crystal & theory & result \\
\hline
hexagonal Nb2AlC(0001) on a rhombohedral AlF3(0001) substrate & r²SCAN+rVV10 & shortest distance across 1.80 Å; interface dipole -2.07 eV \\
orthorhombic BaI2(001) on a cubic Si(111) substrate, coincidence cell 2 & r²SCAN+rVV10 & shortest distance across 2.62 Å \\